Calculated properties

otherwise Cl-passivated Si(001)-(2 × 1) surface, reaction GeH3Cl(g) → GeH3* + Cl* (dissociative adsorption) at the two atoms of one dimer (bare Si and bare Si), cell area 2.36 nm² by r2SCAN+rVV10 => change in the cell's outward dipole (at the transition state, from the surface before the step) 0.48 e Å, Hirshfeld charge of the reacting Ge atom (at the transition state) 0.32 e, Hirshfeld charge of the reacting Cl atom (at the transition state) 0.01 e, change in the cell's outward dipole (with the products adsorbed, from the surface before the step) 0.07 e Å